crystal  symmetry  system  method  remark  result
Pt2Si  P-62m  (10-10) surface, 22.5 Å film  LDA  -  density of states within about 0.2 eV of the Fermi level 0.245 states/eV per atom
Cu2LaSi2  I4/mmm  -  rSCAN  -  density of states within about 0.2 eV of the Fermi level 0.267 states/eV per atom
tetragonal C2La  I4/mmm  -  LDA  -  density of states within about 0.2 eV of the Fermi level 0.302 states/eV per atom; mean Fermi velocity 8.468 10⁵ m/s
NTa  -  (10-10)-cut slab, about 8 Å thick, with Hf for the outermost Ta  r2SCAN  -  density of states within about 0.2 eV of the Fermi level 0.315 states/eV per atom
orthorhombic NiGe  Pnma  (100) surface, 13.5 Å film  r2SCAN  -  density of states within about 0.2 eV of the Fermi level 0.457 states/eV per atom
FeNi2 (100) surface  I4/mmm  6.3 Å film  r2SCAN  -  density of states within about 0.2 eV of the Fermi level 0.789 states/eV per atom; spin polarisation near the Fermi level -64.46 %; largest spin moment on one atom 3.190 μB
C3Hf2Ti (110) surface  I4/mmm  9.1 Å film  r2SCAN+rVV10  -  density of states within about 0.2 eV of the Fermi level 0.142 states/eV per atom
MoSi4W  -  (010)-cut slab, about 8 Å thick ({001} on the underlying tetragonal axes), with Ge for the outermost Si  PW91  doubtful  density of states within about 0.2 eV of the Fermi level 0.570 states/eV per atom
fluorite-type CoSi2 (111) surface  -  12.3 Å film  PW91  -  density of states within about 0.2 eV of the Fermi level 0.520 states/eV per atom
GeHg2Li4Mg (11-20) surface  R3m  11.4 Å film  r2SCAN+SOC  -  density of states within about 0.2 eV of the Fermi level 0.256 states/eV per atom
CuGa2SiN4  P-6m2  (11-20) surface, 8.0 Å film  PBEsol  -  density of states within about 0.2 eV of the Fermi level 0.224 states/eV per atom
C3Nb2Ta (001) surface  I4/mmm  20.0 Å film  PBEsol  -  density of states within about 0.2 eV of the Fermi level 0.316 states/eV per atom